When rhombohedral Sc₄S (No. 166) (under an applied pressure of 1 GPa) is calculated with MACE-MPA-0 (machine-learned potential), the mean atomic volume is 22 Å3/atom. We ran DFT-HSE06 on trigonal Zr₄In₂BO (No. 164) and found that its DOS within ~0.2 eV of E_F is 0.455 states/eV per atom. We ran DFT (LDA) on trigonal Ir₂Al₃ (No. 164) and found that its DOS within ~0.2 eV of E_F is 0.531 states/eV per atom. When tetragonal V₃Zn (No. 123) is calculated with AM05, the ΔE_f is 0.0 eV/atom.